Computed values

a free-standing (001) film of 6 cation layers cut from β (C2/m) Ga2O3, indexed on a 12.2 × 3.0 × 5.8 Å cell, 2×1 cell, with 2 H2O taken up on each face per 37 Å² cell by LDA on r2SCAN+rVV10 geometries (remark: not checked against measurements) -> energy relative to the bulk β (C2/m) phase and free H2O at 0 K -76.2 meV per cation